Calculations on the MgGeAs2 (001)/InGaAs2 (001) [zincblende (100)] heterojunction with r²SCAN+rVV10 with HSE06 band edges yield an Ev(MgGeAs2) - Ev(InGaAs2) of -0.182 eV and an Ec(MgGeAs2) - Ec(InGaAs2) of 0.772 eV.
With r²SCAN+rVV10 with HSE06 band edges, we obtain for the SiC (110) (F-43m)/Bi2Te3 (0001) heterojunction an Ev(SiC) - Ev(Bi2Te3) of -0.868 eV and an Ec(SiC) - Ec(Bi2Te3) of 1.09 eV.
Calculations on the GaSb (100)/BaO (100) heterojunction with r²SCAN+rVV10 with HSE06 band edges yield an Ev(GaSb) - Ev(BaO) of 1.92 eV and an Ec(GaSb) - Ec(BaO) of -0.691 eV.
Calculations on the AgInO2 (01-12)/HgCdTe2 (001) [zincblende (100)] heterojunction with r²SCAN+rVV10 with HSE06 band edges yield an Ev(AgInO2) - Ev(HgCdTe2) of -1.11 eV and an Ec(AgInO2) - Ec(HgCdTe2) of 0.0742 eV.
Calculations on P63/mmc BN(0001) on F-43m CdTe(110) with r²SCAN+rVV10 with HSE06 band edges yield an Ev(BN) - Ev(CdTe) of -1.40 eV and an Ec(BN) - Ec(CdTe) of 2.83 eV.
With r²SCAN+rVV10 with HSE06 band edges, we obtain for the Bi2Se3O10 (100)/PbF2 (111) heterojunction an Ev(Bi2Se3O10) - Ev(PbF2) of -0.630 eV and an Ec(Bi2Se3O10) - Ec(PbF2) of -1.37 eV.
Calculations on Fdd2 Au2O3(010) on R-3m RbTmO2(10-14) with r²SCAN+rVV10 with HSE06 band edges (remark: 4f levels left out) yield an Ev(Au2O3) - Ev(RbTmO2) of -0.256 eV and an Ec(Au2O3) - Ec(RbTmO2) of -2.87 eV.
With r²SCAN+rVV10 with HSE06 band edges, we obtain for the KN3 (112)/Bi2GeO5 (110) heterojunction an Ev(KN3) - Ev(Bi2GeO5) of 0.447 eV and an Ec(KN3) - Ec(Bi2GeO5) of 2.44 eV.
With r²SCAN+rVV10 with HSE06 band edges, we obtain for the CuCl (110)/CoSb3 (110) heterojunction an Ev(CuCl) - Ev(CoSb3) of -0.936 eV and an Ec(CuCl) - Ec(CoSb3) of 0.634 eV.
With r²SCAN+rVV10 with HSE06 band edges, we obtain for the KBrO3 (11-20)/TiO2 (100) (P42/mnm) heterojunction an Ev(KBrO3) - Ev(TiO2) of -0.832 eV and an Ec(KBrO3) - Ec(TiO2) of 0.577 eV.
With r²SCAN+rVV10 with HSE06 band edges, we obtain for Pmn21 Te2SO7(010) on Fd-3m Ge(100) an Ev(Te2SO7) - Ev(Ge) of -4.60 eV and an Ec(Te2SO7) - Ec(Ge) of -0.441 eV.
Calculations on the CaF2 (110)/BaO (100) heterojunction, fit 2 with r²SCAN+rVV10 with HSE06 band edges yield an Ev(CaF2) - Ev(BaO) of -4.42 eV and an Ec(CaF2) - Ec(BaO) of 1.84 eV.
Calculations on Pnnm InS(101) on I-42d AgAlSe2(103) with r²SCAN+rVV10 with HSE06 band edges yield an Ev(InS) - Ev(AgAlSe2) of -0.0219 eV and an Ec(InS) - Ec(AgAlSe2) of -0.446 eV.
Calculations on the AlGaAs2 (100) [zincblende (110)]/Pb3O4 (100) heterojunction with r²SCAN+rVV10 with HSE06 band edges yield an Ev(AlGaAs2) - Ev(Pb3O4) of 0.659 eV and an Ec(AlGaAs2) - Ec(Pb3O4) of 0.667 eV.
Calculations on the BaS (100)/SrO (100) heterojunction with r²SCAN+rVV10 with HSE06 band edges yield an Ev(BaS) - Ev(SrO) of 0.0688 eV and an Ec(BaS) - Ec(SrO) of -1.64 eV.
Calculations on the HoNiSb (110)/As2Se3 (010) heterojunction with r²SCAN+rVV10 with HSE06 band edges (remark: 4f levels left out) yield an Ev(HoNiSb) - Ev(As2Se3) of 0.954 eV and an Ec(HoNiSb) - Ec(As2Se3) of -0.597 eV.
With r²SCAN+rVV10 with HSE06 band edges, we obtain for the Ba3As14 (010)/InP (110) heterojunction an Ev(Ba3As14) - Ev(InP) of -0.398 eV and an Ec(Ba3As14) - Ec(InP) of -0.0215 eV.
Calculations on C2/c BiO2(100) on Pmc21 AlGaN2(100) [wurtzite (11-20)] with r²SCAN+rVV10 with HSE06 band edges yield an Ev(BiO2) - Ev(AlGaN2) of -1.13 eV and an Ec(BiO2) - Ec(AlGaN2) of -3.21 eV.
With r²SCAN+rVV10 with HSE06 band edges, we obtain for the NaH (100)/Ag2SiS3 (001) heterojunction an Ev(NaH) - Ev(Ag2SiS3) of 0.143 eV and an Ec(NaH) - Ec(Ag2SiS3) of 2.53 eV.
Calculations on F-43m ErAuSn(100) on Fm-3m CaSe(100) with r²SCAN+rVV10 with HSE06 band edges (remark: 4f levels left out) yield an Ev(ErAuSn) - Ev(CaSe) of 2.24 eV and an Ec(ErAuSn) - Ec(CaSe) of -0.581 eV.
With r²SCAN+rVV10 with HSE06 band edges, we obtain for the CuBS2 (101)/Sr3SiO5 (110) heterojunction an Ev(CuBS2) - Ev(Sr3SiO5) of 0.400 eV and an Ec(CuBS2) - Ec(Sr3SiO5) of -2.48 eV.
Calculations on the Mg2Sn (110)/LaScO3 (001) heterojunction with r²SCAN+rVV10 with HSE06 band edges yield an Ev(Mg2Sn) - Ev(LaScO3) of 4.65 eV and an Ec(Mg2Sn) - Ec(LaScO3) of -1.14 eV.
With r²SCAN+rVV10 with HSE06 band edges, we obtain for the Ge2As2Te5 (0001)/cubic CdS (111)A heterojunction an Ev(Ge2As2Te5) - Ev(CdS) of 0.608 eV and an Ec(Ge2As2Te5) - Ec(CdS) of -1.05 eV.
With r²SCAN+rVV10 with HSE06 band edges, we obtain for the SiS2 (010)/NaMgAs (001) heterojunction an Ev(SiS2) - Ev(NaMgAs) of -3.37 eV and an Ec(SiS2) - Ec(NaMgAs) of -1.25 eV.
Calculations on the Sb2Te2Se (0001)/hexagonal MoTe2 (0001) heterojunction with r²SCAN+rVV10 with HSE06 band edges yield an Ev(Sb2Te2Se) - Ev(MoTe2) of 0.496 eV and an Ec(Sb2Te2Se) - Ec(MoTe2) of -0.506 eV.
Calculations on the LuN (100)/InGaN2 (010) [wurtzite (10-10)] heterojunction with r²SCAN+rVV10 with HSE06 band edges yield an Ev(LuN) - Ev(InGaN2) of 1.08 eV and an Ec(LuN) - Ec(InGaN2) of 0.553 eV.
With r²SCAN+rVV10 with HSE06 band edges, we obtain for I-42d AgAlS2(110) on Fd-3m Si(100), fit 4 an Ev(AgAlS2) - Ev(Si) of -1.22 eV and an Ec(AgAlS2) - Ec(Si) of 0.858 eV.
Calculations on Ia-3 Lu2O3(110) on Ama2 Sr2SnS4(010), fit 2 with r²SCAN+rVV10 with HSE06 band edges yield an Ev(Lu2O3) - Ev(Sr2SnS4) of -0.469 eV and an Ec(Lu2O3) - Ec(Sr2SnS4) of 1.66 eV.
With r²SCAN+rVV10 with HSE06 band edges, we obtain for the AlAsO4 (01-12)/ScTaO4 (010) heterojunction an Ev(AlAsO4) - Ev(ScTaO4) of 0.0325 eV and an Ec(AlAsO4) - Ec(ScTaO4) of 0.471 eV.
With r²SCAN+rVV10 with HSE06 band edges, we obtain for the BaSrTi2O6 (100) [perovskite (110)]/CdCN2 (11-20) heterojunction an Ev(BaSrTi2O6) - Ev(CdCN2) of -1.13 eV and an Ec(BaSrTi2O6) - Ec(CdCN2) of -1.42 eV.
Calculations on the Sb2Te2Se (0001)/PbSe (100) heterojunction, fit 2 with r²SCAN+rVV10 with HSE06 band edges yield an Ev(Sb2Te2Se) - Ev(PbSe) of -0.279 eV and an Ec(Sb2Te2Se) - Ec(PbSe) of -0.383 eV.
Calculations on the Ca4P2O (001)/InP (110) heterojunction with r²SCAN+rVV10 with HSE06 band edges yield an Ev(Ca4P2O) - Ev(InP) of -0.0608 eV and an Ec(Ca4P2O) - Ec(InP) of 0.593 eV.